DFT results

GFN1-xTB (tight binding) gives tetragonal Pb$_4$SSe$_3$ (P4/mmm) (under uniaxial strain of -1.5% in the [001] direction) (remark: without LO-TO splitting) an ω$_{max}$(Γ) of 250 cm^-1.
MACE-MPA-0 (machine-learned potential) predicts that a free-standing 2D crystal of zinc thioaluminate (remark: without LO-TO splitting) has an ω$_{max}$(Γ) of 535 cm^-1.
MACE-MPA-0 (machine-learned potential) predicts that rhombohedral ScInN$_2$ (R$\bar{3}$m) (remark: without LO-TO splitting) has an ω$_{max}$(Γ) of 495 cm^-1.
PET-OMAD-S (machine-learned potential) predicts that Mg2Hg2SeTe3 (Cm) (remark: without LO-TO splitting) has an ω$_{max}$(Γ) of 269 cm^-1.